DFT results

Formula & Symmetry & Theory & Result \\
\hline
TiHf$_{2}$S$_{2}$Se$_{4}$ & C2 & rVV10 & cell volume per atom 24 Å3/atom \\
Mn$_{3}$Ru & Pm$\bar{3}$m & PET-OMat-S (machine-learned potential) & cell volume per atom 12 Å3/atom \\
FrKAg$_{2}$Te$_{2}$ & P$\bar{3}$m1 & DFT-PBEsol & cell volume per atom 34 Å3/atom \\
In$_{4}$AuSb$_{4}$As & Imm2 & DFT-PBEsol & density of states within about 0.4 eV of the Fermi energy 0.405 states/eV per atom; modulus of rigidity (Hill average) 8.32 GPa; Young's modulus (Voigt–Reuss–Hill average) 23.59 GPa; highest Γ-point phonon frequency of the simulation cell 208.1 cm-1; mixing energy relative to In$_{4}$AuSb$_{5}$ and In$_{4}$AuAs$_{5}$ in the Imm2 structure 14.64 meV/atom; Poisson's ratio (Hill) 0.418 \\